Calculated properties

gaseous AsHF2 (name: difluoroarsine) was studied in PBE0-D3(BJ)//ωB97X-D3(BJ), where its IP_vert equals 11.19 eV.
the gas-phase reaction Al(CH2CHCH2)(C2H5)2 → AlH(CH2CHCH2)(C2H5) + C2H4 was studied in CCSD(T)//PBE0-D3(BJ) (remark: the same calculation in ωB97M-V missed its lab check on main-group barriers; a bond opens before this saddle, over an unknown barrier), where its activation enthalpy at 298 K (one step) equals 133.6 kJ/mol.
An inhibitor layer of pentanenitrile (bound by BuCN + H* → C5H10N*) on OH-terminated amorphous HfO$_2$ (6.7 OH nm⁻²) (1.19 nm² supercell, coverage of 0.8 molecules/nm²) was studied in r2SCAN+rVV10 (remark: one patch of a glass that a learned potential made; this layer may not form), where its highest occupied level of the slab relative to vacuum equals -5.36 eV and its lowest unoccupied state of the slab, referenced to vacuum equals -1.07 eV.
Within ωB97X-D3(BJ), gaseous ReO3(OMe)⁻ (doublet, anion of: methoxotrioxorhenium) is found to have a min. Re-O distance (centre to ligand) of 1.725 Å, a longest Re(center)–O(ligand) distance of 1.934 Å, a minimum O-Re-O angle of 91 degrees and a largest O–Re–O bond angle of 117 degrees.